a-In–Ga–Zn–O with cation ratio In:Ga:Zn = 4:2:3, O atom (bonded to 1 In, 1 Ga and 1 Zn at 1.95 to 2.07 Å), quenched structure 6, no defects / HSE06 on r2SCAN geometries (remark: such values missed their lab check; a learned potential made the glass) / nuclear quadrupole coupling constant C_Q of ¹⁷O 3.66 MHz
a-Ga-Zn-O (cation ratio Ga:Zn = 1:5), O atom (bonded to 1 Ga and 3 Zn; 3.07 Å from the defect) at interstitial H (charge -1; as H on metal; nearest metals Zn at 1.6 Å, Zn at 1.8 Å, Zn at 2.6 Å, Ga at 2.9 Å and Zn at 3.2 Å) / HSE06 on r2SCAN geometries (remark: such values missed their lab check; a learned potential made the glass; usually not the lowest form at this charge) / nuclear quadrupole coupling constant C_Q of ¹⁷O -3.13 MHz
Nb at the coincidence interface of Mo(110) with bcc Ta(110), one solute atom per 0.63 nm², matched at 9:8 surface cells, rotated by 19.5°, Ta strained by 1.1% and 1.1% / RPBE (remark: not checked against measurements; an idealized interface, with no sites tried inside the Ta; an atom of the conductor has entered the other material) / solute segregation energy to the lowest-energy site from a substitutional site in bulk Mo (negative if bound) 0.07 eV
gas-phase dipolar dissociation e⁻ + SiH₂(C₂H₄) → SiH₂⁻ + C₂H₄⁺ + e⁻ / PBE0-D3(BJ)//ωB97X-D3(BJ) (remark: not checked against measurements) / thermochemical onset at 0 K 11.13 eV
Ge(111) surface with each topmost Ge atom bonded to one H atom, etch step (*Ge)3GeH + HF(g) + H2O(g) → (*Ge)3GeF + H2(g) + H2O(g) (HF replacing H, with H2O as the proton's relay), A_cell = 1.25 nm² / r2SCAN+rVV10 / change in outward dipole moment per cell from the initial surface to the transition state 0.02 e Å / Hirshfeld atomic charge q(Ge) of the reacting atom at the TS 0.16 e / Hirshfeld atomic charge q(F) of the reacting atom at the TS -0.23 e / Hirshfeld atomic charge q(O) of the reacting atom at the TS -0.16 e / change in perpendicular dipole moment per cell from the starting surface to the end of the step (positive towards the vacuum, any evolved gas removed) -0.21 e Å
O vacancy occupied by a single H atom in amorphous In-Ga-Zn-O (In:Ga:Zn = 1:1:2) / HISS (remark: a learned potential made the glass; not checked against measurements) / SD over sites of the vacancy-filling reaction energy per H atom, H₂ gas as source, charge 0 before and +1 after filling, EF = E_CBM 0.37 eV / SD over sites of the vacancy-filling reaction energy per H atom, H₂ gas as source, charge +2 before and +1 after filling, EF = E_CBM 0.52 eV
a-In-Ga-O (cation ratio In:Ga = 1:2), O atom (bonded to 2 In and 1 Ga at 1.81 to 2.06 Å), quenched structure 2, no defects / r2SCAN (remark: such values missed their lab check; a learned potential made the glass) / nuclear quadrupole coupling constant C_Q of ¹⁷O 5.19 MHz / quadrupole asymmetry parameter η 0.49
gas-phase dissociation Hf(NMe2)(OH)2 → Hf(OH)2 + NMe2 / B2GP-PLYP-D3(BJ)//ωB97X-D3(BJ) (remark: not checked against measurements) / energy required to break the bond at T = 0 K 3.84 eV
wurtzite Al₀.₆₇Sc₀.₃₃N(0001) film sandwiched between two Al(111) electrodes under short-circuit boundary conditions, 8 cation planes thick, ordered alloy with zigzag chains of the rarer cation, fcc Al strained to fit the film, abrupt single-domain model, with 1/3 N removed for each outermost cation at its top interface, at the bottom electrode / LDA on r2SCAN+rVV10 geometries (remark: the same calculation in r2SCAN+rVV10 missed its lab check; an electrode reconstructed; a band edge may be pinned at the Fermi level; includes any change in the interface's bonding) / switching-induced shift of the electron injection barrier (P away from minus toward the electrode) -0.20 eV
Si(100)-(2×1) with one H on each dimer atom and adsorbed N₂, molecular adsorption, coverage 0.85 nm⁻² / r2SCAN+rVV10 (remark: not checked against measurements) / binding energy to the surface (negative if bound) -0.10 eV
NH₂/NH-terminated amorphous Si₃N₄ (4.3 NH₂/nm², 4.3 NH/nm²), reaction N-H* + MoCl5 → N-MoCl4* + HCl at a full inhibitor layer of hexafluoroacetylacetone (enol) (bound by Hhfac + NH2* → C5HO2F6* + NH3; 1.7 per nm²), in-plane cell area 1.16 nm² / r2SCAN+rVV10 (remark: one patch of a glass that a learned potential made; the slab has a lower form) / reacting Mo–N bond distance at the saddle point 2.00 Å / TS N···H distance, shorter reacting contact 1.31 Å / longer forming-or-breaking N-H distance at the TS 3.54 Å / reacting Mo–Cl bond distance at the saddle point 3.80 Å / reacting H–Cl bond distance at the saddle point 1.55 Å
gaseous SO2Cl, name: chlorodioxosulfur / ωB97M-V//ωB97X-D3(BJ) / proportion of O 2p character in the vertically ionised molecular orbital 41 % / proportion of Cl 3p character in the vertically ionised molecular orbital 22 % / proportion of S 3p character in the vertically ionised molecular orbital 17 % / proportion of S 3s character in the vertically ionised molecular orbital 15 % / proportion of the orbital vacated on vertical ionisation lying outside the occupied shells of the free atoms 6 % / root-mean-square (RMS) radius of the orbital from which the electron is removed in vertical ionization 1.7 Å
a-In–Ga–Zn–O with cation ratio In:Ga:Zn = 1:3:2, Ga atom (neighbours O at 1.80, 1.84, 1.86 and 1.87 Å; nearest metal Zn at 2.92 Å; 2.35 Å from the defect) at interstitial H (charge +1; as a hydroxyl; nearest metals Ga at 2.3 Å, Zn at 2.7 Å, In at 2.7 Å, Ga at 2.9 Å and In at 2.9 Å) / LAK on r2SCAN geometries (remark: such values missed their lab check; a learned potential made the glass) / ⁷¹Ga C_Q -17.0 MHz / quadrupole asymmetry parameter η 0.33
rutile TiO₂ with 2 Ti replaced by La and 1 oxygen vacancy in a supercell of 8 formula units, lowest-energy configuration found, (001) film under -2% biaxial strain, space group P1, ideal rutile axes with a ≤ b, single domain, constant strain, 0 K / PBEsol (remark: the same calculation in r2SCAN+rVV10 missed its lab check; the rutile cell is partly reconstructed; undoped rutile TiO2 comes out much too soft) / mean static dielectric constant ε0 23.4 / out-of-plane static κ 27.4 / static relative permittivity along the a axis 21.1 / static εr along b 21.3 / c-axis static dielectric constant 27.7
a-TiO₂ (4.1 OH/nm²), MoCl5 adsorbed on a full inhibitor layer of (dimethylamino)trimethylsilane (bound by SiMe3(NMe2) + H* → SiC3H9* + C2H7N; 3.4 per nm²), less one molecule per cell,, cell footprint 1.46 nm², gas pressure set to 10 Pa / transition-state theory on rev-vdW-DF2//r2SCAN+rVV10 (remark: not checked against measurements; one patch of a glass that a learned potential made; with estimated vibrations) / log10(θ) at adsorption-desorption equilibrium for the intact molecule, 400 °C, reactions ignored -9.6
[Sn(C₆H₄O₂)(OH)₂(H₂O)₂](aq), octahedral, singlet, ligand bound by 2 phenolic O; ligand, in any protonation state: catecholate / ωB97M-V/SMD//B3LYP-D4 with no outer waters / Wiberg bond order from Sn to the ligand's phenolic O 0.51 / WBO(Sn–OH) 0.63 / Sn–O(water) Wiberg bond order 0.29